First-principles data

HSE06 ΔSCF on r2SCAN geometries run on amorphous oxide of In and Zn in the atomic ratio 5:1, In atom (neighbours O at 2.03, 2.15, 2.16, 2.31 and 2.36 Å; H at 1.82 Å; nearest metal Zn at 2.98 Å; 1.82 Å from the defect) at interstitial H (charge -1; as H on metal; nearest metals In at 1.8 Å, In at 2.6 Å, In at 2.7 Å, In at 3.0 Å and In at 3.1 Å) (remark: not checked against measurements; a learned potential made the glass; usually not the lowest form at this charge; without the cell's charged background, about 0.2 eV higher per unit of positive charge) finished: indium 3d core-level binding energy minus its mean value in the film without defects = -0.60 eV